DFT results

With HSE06 hybrid DFT, we obtain for the (110) surface plane of tetragonal Ba3SrTi4O12 (I4mm) (outermost layer half a plane of O, subsurface Ba2Ti2O2, from the bulk band edges) an electron affinity χ of 3.40 eV.

With HSE06 hybrid DFT, we obtain for an O_Sb center in monoclinic La3SbO3 (C2/m) a (+/0) thermodynamic transition level above the valence band edge of 0.51 eV and a (+/0) thermodynamic transition level below the conduction band edge of 0.79 eV.

With r2SCAN meta-GGA, we obtain for the (0001) surface plane of hexagonal WC (P-6m2) (outermost layer half a plane of C, subsurface W) a surface energy of 4.65 J m⁻². In the lab, WC (P-6m2) shows a mean surface energy of 2.8 J/m².

Calculations on the (101) surface plane of tetragonal Al2SbAs (I-42d) (outermost layer half a plane of Al, subsurface As, from the bulk band edges) with r2SCAN+rVV10 yield an electron affinity χ of 3.61 eV.